DFT results

With LDA, we obtain for ordered Ba$_{0.875}$Sr$_{0.125}$S (space group No. 187) a CBM effective mass of 0.53 m0.

Calculations on a neutral Br vacancy defect in a sheet of AgBrCl (36-atom cell) with r2SCAN yield an average DOS within approximately ±0.4 eV of the Fermi level of 0.750 states/eV per atom.

Calculations on an Y$_4$CN(110) slab (space group No. 74) (5.0 Å film) with HSE06 yield a workfunction of 2.47 eV.

Calculations on Mg$_2$Nb$_2$O$_7$ (space group No. 12) with HSEsol yield a theoretical min. direct gap of 5.226 eV.